Calculated properties

Ru substituting for Ta (site 2 of 2) in Ta3N5 (Cmcm) (1 in 18) was studied in r²SCAN, where its net spin moment of the cell equals 3 μB.

Within r²SCAN, Na substituting for Sn in stannite Cu2CdSnS4 (I-42m) (1 in 4) (remark: doubtful: the moment doesn't fit the electron count, so bands are partly filled on this k-mesh) is found to have a net spin moment of the cell of 1.593 μB and a largest spin moment on one atom of 0.100 μB.

Within LDA, a N_S⁰ center in NiC2N2S2 (#12) (42-site supercell) (remark: doubtful: the moment doesn't fit the electron count, so bands are partly filled on this k-mesh) is found to have a net spin moment of the cell of 10.55 μB and a largest spin moment on one atom of 1.239 μB.

Within r2SCAN+D3(BJ), As substituting for Se in AlSeI (C2/m) (1 in 12) (remark: doubtful) is found to have a net spin moment of the cell of 0.333 μB and a largest spin moment on one atom of 0.058 μB.

Within r²SCAN, Au substituting for Cd (site 2 of 2) in Cd2InAl3O8 (Cm) (1 in 4) is found to have a net spin moment of the cell of 1 μB and a largest spin moment on one atom of 0.319 μB.

A Ge_Se center in wurtzite magnesium selenide (#186) (substituted fraction x = 1/24) was studied in r²SCAN, where its net spin moment of the cell equals 2 μB and its largest spin moment on one atom equals 0.708 μB.

A Fe_Ge center (6-fold site) in monoclinic CaGe2O5 (substituted fraction x = 1/8) was studied in r²SCAN, where its net spin moment of the cell equals 4 μB and its largest spin moment on one atom equals 3.184 μB.

Within PBEsol, a neutral Y vacancy (site 1 of 2) in Y3Sc4N7 (R-3m) (42-atom cell) (remark: doubtful: it relaxed to a cell whose proportions differ from the given one's by over 8%) is found to have a net spin moment of the cell of 1.799 μB and a largest spin moment on one atom of 0.284 μB.

Within AM05, a W_Si center in chalcopyrite-type zinc silicon diphosphide (substituted fraction x = 1/8) (remark: doubtful: the moment doesn't fit the electron count, so bands are partly filled on this k-mesh) is found to have a net spin moment of the cell of 1.111 μB and a largest spin moment on one atom of 0.680 μB.

Sb substituting for Co in CuCoSnS4 (Imma) (1 in 4) was studied in r2SCAN+rVV10 (remark: doubtful: the moment doesn't fit the electron count, so bands are partly filled on this k-mesh), where its net spin moment of the cell equals 1.092 μB and its largest spin moment on one atom equals 0.793 μB.

Within AM05, a P_O center (site 4 of 4) in Dion–Jacobson layered perovskite Nb2BiCsO7 (substituted fraction x = 1/28) is found to have a net spin moment of the cell of 1.002 μB and a largest spin moment on one atom of 0.273 μB.

Within PBEsol, a neutral K interstitial in KTiPSe5 (P-1) (32-atom cell) (remark: doubtful: two programs disagree under PBEsol) is found to have a net spin moment of the cell of 1 μB and a largest spin moment on one atom of 0.229 μB.

Within PBEsol+SOC, an Y_Mo center in molybdenite (moly disulfide) (#194) (substituted fraction x = 1/8) (remark: doubtful: the moment doesn't fit the electron count, so bands are partly filled on this k-mesh) is found to have a net spin moment of the cell of 2.063 μB, a largest spin moment on one atom of 0.404 μB and a largest orbital moment on one atom, in size of 0.032 μB.

Sb substituting for Ge (site 2 of 2) in Sn2GeSi5 (P3m1) (1 in 6) was studied in r²SCAN (remark: doubtful), where its net spin moment of the cell equals 0.367 μB and its largest spin moment on one atom equals 0.021 μB.

Within PBEsol, a Hg_Al center in Ta2AlScO8 (#10) (substituted fraction x = 1/4) is found to have a net spin moment of the cell of 1 μB and a largest spin moment on one atom of 0.216 μB.

Within PBEsol, a N_O center (site 2 of 7) in barium cadmium diphosphate (#2) (substituted fraction x = 1/28) is found to have a net spin moment of the cell of 1 μB and a largest spin moment on one atom of 0.447 μB.

Within r2SCAN+rVV10, a Pt_Al center (next to 1 C and 3 N) in Al6C3N2 (#166) (substituted fraction x = 1/24) (remark: doubtful: the moment doesn't fit the electron count, so bands are partly filled on this k-mesh) is found to have a net spin moment of the cell of 2.125 μB and a largest spin moment on one atom of 0.782 μB.

Within r²SCAN, a neutral Ir vacancy in VIrO5 (C2/c) (28-atom cell) (remark: doubtful) is found to have a net spin moment of the cell of 2.926 μB.

A Br_O center in cubic scandium sesquioxide (substituted fraction x = 1/24) was studied in TM, where its net spin moment of the cell equals 0.999 μB and its largest spin moment on one atom equals 0.222 μB.

Within PBEsol, a neutral K vacancy in K2PdF6 (P-3m1) (27-atom cell) is found to have a net spin moment of the cell of 1 μB and a largest spin moment on one atom of 0.140 μB.

Within BEEF-vdW, an Y_Zr center in zirconium trisulphide (#11) (substituted fraction x = 1/8) is found to have a net spin moment of the cell of 0.988 μB and a largest spin moment on one atom of 0.072 μB.

An Ir_Ge center in α-cristobalite germanium(IV) oxide (substituted fraction x = 1/8) was studied in OFR2, where its net spin moment of the cell equals 3 μB and its largest spin moment on one atom equals 1.736 μB.

Within PBEsol+SOC, C substituting for N in ZnHfN2 (I-42d) (1 in 16) is found to have a net spin moment of the cell of 0.979 μB, a largest spin moment on one atom of 0.264 μB and a largest orbital moment on one atom, in size of 0.031 μB.

Cr substituting for Sb in rhombohedral Sb2Te3 (R-3m) (1 in 14) was studied in r2SCAN+D3(BJ), where its net spin moment of the cell equals 3 μB and its largest spin moment on one atom equals 3.305 μB.